Calculated properties

Crystal; Symmetry; Functional; Result
triclinic Na3(HSO4)(SO4)·2H2O; P1, #1; r2SCAN meta-GGA; magnetic moment 0.00 μB per atom
tetragonal Zr3Ni2Al9Si2; I4/mmm, #139; r2SCAN meta-GGA; ΔHf -0.54 eV/atom
BiIBr3; F222; r2SCAN meta-GGA; ΔHf -0.63 eV/atom
cubic Li2NdCd; Fm-3m, #225; r2SCAN meta-GGA; V/N 21.9 Å3/atom